Computed values

Compound; Case; Method; Remark; ¹⁷O quadrupole coupling constant (C_Q) [MHz]
amorphous In-Zn-O with In:Zn = 1:1; "O atom (bonded to 4 In; 3.36 Å from the defect) at an O vacancy holding two H (charge +2; as one H on metal and a hydroxyl; the missing O was bonded to 2 In and 2 Zn; nearest metals Zn at 1.9 Å, In at 2.1 Å, Zn at 2.6 Å, In at 3.0 Å and In at 3.6 Å)"; HSE06 on r²SCAN geometries; "such values missed their lab check; a learned potential made the glass"; -2.57
amorphous Ga-Zn-O with Ga:Zn = 5:1; "O atom (bonded to 2 Ga and 1 Zn; 3.20 Å from the defect) at an O vacancy (charge 0; the missing O was bonded to 1 Ga and 2 Zn; nearest metals Ga at 1.5 Å, Zn at 1.6 Å, Zn at 2.5 Å, Ga at 3.2 Å and Ga at 3.5 Å)"; LAK on r²SCAN geometries; "such values missed their lab check; a learned potential made the glass"; 5.41